Calculated properties

With BLYP, we obtain for Pd2Ni (I4/mmm) (+2% uniaxial strain along [001]) a net magnetic moment μ of 0.45 Bohr magnetons per atom.
With hybrid DFT (HSE06), we obtain for Y2MoNbSi2 (P-4m2) a net magnetic moment μ of 0.24 Bohr magnetons per atom.
Calculations on rhombohedral BiFeO₃ (R3c) with MS-B86bl yield a net magnetic moment μ of 0.00 Bohr magnetons per atom. When BiFeO3 (perovskite) is measured, the saturation moment per atom is 0.01 μB (in a saturating field, 5 K, weak ferromagnetism of canted antiferromagnet, epitaxial film, SQUID magnetometry).
Calculations on Fe2Sn3Si (I4mm) with DFT-PBEsol yield a net magnetic moment μ of 0.10 Bohr magnetons per atom.